formula	symmetry	system	experiment	functional	remark	result
PtRbO6Br	P312	on the lattice of RbPtO6I	-	r2SCAN+D3(BJ)-ATM	-	ε_s 9.1
TiTaC2	P4/mmm	-	-	MACE-MPA-0 (machine-learned potential)	-	cell volume per atom 10.7 Å^3/atom
MgSiO3	R-3	on the lattice of MgGeO3	unstrained MgSiO3 (enstatite, Pbca): band gap = 8.8 eV (300 K, normal-incidence specular reflectance)	HSE06	-	theoretical VBM–CBM gap 6.49 eV
SnNiLuLi	F-43m	-	-	SevenNet-l3i5 (machine-learned potential)	without LO-TO splitting	highest phonon wavenumber at q = 0 (without LO–TO splitting) 369 1/cm
Sb4Se4TeS	P2/m	-	-	r2SCAN+D3(BJ)	-	shortest Te–X distance (X in the first shell) 3.044 angstrom; longest Te–X distance (X = first-shell neighbor) 3.097 angstrom
AlGaZn4	Pmmm	-	-	PBEsol	without LO-TO splitting	highest phonon wavenumber at q = 0 (without LO–TO splitting) 258 1/cm
Zn2MgSrGe2	P-3m1	-	-	r2SCAN	-	DOS near E_F (about ±0.2 eV) 0.116 states/eV per atom; free-carrier plasma energy averaged over all directions 1.760 eV; unscreened plasma energy in the basal plane 2.004 eV; intraband plasma energy for polarisation parallel to the c axis 1.121 eV; directionally averaged resistivity–mean free path product 78.92 10⁻¹⁶ Ω m²; in-plane ρλ product 61.48 10⁻¹⁶ Ω m²
FeB	P-6m2	+0.75% biaxial strain in the (11-20) plane	-	MS-PBEl	-	DOS near E_F (about ±0.2 eV) 0.409 states/eV per atom; mean Fermi speed 3.858 10⁵ m/s; elastic strain energy 1.709 meV per atom; average of the two in-plane principal stresses (tension taken as positive) 4.687 GPa
B19 IrMo	-	-	-	HSEsol	without LO-TO splitting	highest phonon wavenumber at q = 0 (without LO–TO splitting) 232 1/cm
Zn4Cd3O7	R3m	-	-	HSE06	-	cell volume per atom 13.7 Å^3/atom
PtS	P4_2/m	+0.75% biaxial strain in the (001) plane	unstrained PtS (P42/mmc): band gap = 0.64 eV (thermal gap)	LDA	-	theoretical VBM–CBM gap 0.17 eV
InKO2	P6_3/mmc	-	-	WC	-	cell volume per atom 14.4 Å^3/atom
In2B2P3Sb	R3m	-	-	PBEsol	-	cell volume per atom 19.8 Å^3/atom
tI16-B2CO	-	-	-	PBEsol	-	ΔE_f -0.94 eV atom⁻¹
MoHf2	Cmcm	-	-	r2SCAN	-	DOS near E_F (about ±0.2 eV) 1.042 states/eV per atom
ThCr2Si2-type Co2SrSi2	-	+0.5% biaxial strain in the (001) plane	-	HSE06	-	cell volume per atom 16.3 Å^3/atom
AlCd2NaS4	I-42m	-	-	AM05	-	theoretical VBM–CBM gap 2.00 eV
S	Cmme	-	-	HSE06+D3	-	lowest optical phonon frequency at Γ (imaginary shown as negative) -37.15 1/cm
NbRu2Cu	P4/mmm	-	-	MACE-MPA-0 (machine-learned potential)	doubtful: it relaxed to a cell whose proportions differ from the given one's by over 8%	ΔE_f -0.09 eV atom⁻¹
Zn3Hg2S2Te3	R3m	-	-	r2SCAN	without LO-TO splitting	highest phonon wavenumber at q = 0 (without LO–TO splitting) 310 1/cm
Rb2I2BrCl	Cm	1 + 1 superlattice	-	PBEsol	-	G_Hill 3.91 GPa; polycrystalline Young's modulus (Hill) 10.36 GPa; highest Γ-point phonon frequency of the simulation cell 186.4 1/cm; Poisson's ratio (Voigt–Reuss–Hill average) 0.325; aggregate compressional wave velocity V_P 2.059 km/s; transverse elastic wave velocity in the polycrystal 1.049 km/s
Al2GaBP4	P3m1	+1.5% biaxial strain in the (0001) plane	-	SevenNet-0+D3(BJ) (machine-learned potential)	-	cell volume per atom 18.1 Å^3/atom
Ir2HfMg	Fm-3m	-	-	SOGGA	-	lowest optical phonon frequency at Γ (imaginary shown as negative) 159.6 1/cm
Mg2PbGeBi4	I-4	-	-	r2SCAN	-	DOS near E_F (about ±0.2 eV) 0.052 states/eV per atom